Q: What does rev-vdW-DF2 give for the band of the Si-O stretch of OH bonded to Si (2 modes per cell) at the reacting site after the step O-HfI3* + NH3 → O-HfI2(NH2)* + HI (earlier: HfI4 binds at O-H and loses I as HI) on α-cristobalite SiO2(101) with 4.9 single silanols per nm² (1.6 nm² cell) (remark: such values missed their lab check in r2SCAN+rVV10; the product may have lower forms)?
A: The harmonic wavenumber (intensity-weighted mean) is 942 cm-1.